## Mo2SeTe3 (space group Pm, monoclinic), 2D sheet, 2 layers
PBEsol results
remark: doubtful
work function: 4.90 eV